Computed values

According to rev-vdW-DF2, an As1 Mn1(0 0 1) slab (space group Pnma) (11.9 Å film) (remark: doubtful: it includes the strain energy of another functional's geometry) has a surface energy of 1.64 J/m2.
According to MEAM (force field), the (001) surface of Fe (space group Fm-3m) (7.3 Å film) has a surface energy of 2.35 J/m2. Experiment gives Fe (Im-3m) a mean surface energy of 2.17 J/m².